Simulation summary

| Formula | Symmetry | Case | Functional | Result |
|---|---|---|---|---|
| Ag4SnSb | P4/mmm | (101) surface, 13.6 Å film | DFT-HSE06 | electron work function 4.34 eV |
| Ga8TeSe5S2 | P3m1, no. 156 | - | BEEF-vdW | calculated width of the largest electronic gap close to E_F 0.506 eV; calculated HOMO-LUMO gap 0.506 eV |
| Ti2Pd3 | Cmcm, no. 63 | (010)-oriented surface, 9.4 Å slab | DFT-PBEsol | surface energy σ 1.79 J m-2 |
| RuNi3Al4 | Cmmm, no. 65 | - | rev-vdW-DF2 | density of states within about 0.4 eV of the Fermi energy 0.464 states/eV per atom |